r²SCAN run on Ba3YN3 in P63/mmc finished: ΔEf = -0.62 eV per atom
r²SCAN run on TaFe3Co8Ga4 in P4/mmm, No. 123 (remark: the magnetic order is undecided) finished: max. atomic moment = 3.13 μB, magnetic polarization J = 1.08 T, absolute DOS spin polarization at EF = 38 %, energy by which FM order is favored over the best competing order = 4 meV per magnetic atom
r2SCAN+U run on CoMn2O5 in Pm, No. 6 finished: cell volume per atom = 10.0 Å³ per atom
r2SCAN+U run on MgCd2FeSn2O8 in Pmc21, No. 26 finished: max. atomic moment = 3.46 μB, magnetic polarization J = 0.00 T, energy by which FM order is favored over the best competing order = -5 meV per magnetic atom
r2SCAN+rVV10 run on P12O25 in P21/m, No. 11 finished: cell volume per atom = 12.1 Å³ per atom
r²SCAN run on Ni2Pd2Au in P4/mmm, No. 123 finished: ΔEf = -0.01 eV per atom
MS2 run on HfNbS in P4/nmm, No. 129 finished: net spin moment = 0.00 μ_B/atom
HSE run on Cs5Se2I in I4/mcm, No. 140 finished: calculated Eg = 2.33 eV
r²SCAN run on Fe6Pd in Cmmm, No. 65 finished: net spin moment = 2.45 μ_B/atom
HSE run on FeMoO3 in C2/m, No. 12 finished: calculated smallest valence-to-conduction band separation at the same k-point = 1.26 eV, density = 5.86 g/cc, formation energy with respect to competing phases = 50 meV atom⁻¹
r²SCAN run on Zn2HfO4 in Pnnm, No. 58 finished: ΔEf = -2.51 eV per atom
r2SCAN+rVV10 run on Y4TiF16 in P-1, No. 2 finished: cell volume per atom = 13.4 Å³ per atom